First-principles data

Calculations on Ag4Zn5Ga2 (space group C2/m) with r2SCAN yield a nearest-neighbour Zn–Ga distance of 2.53 Å, a nearest-neighbour Ag–Zn distance of 2.62 Å and a nearest-neighbour Ag–Ga distance of 2.67 Å.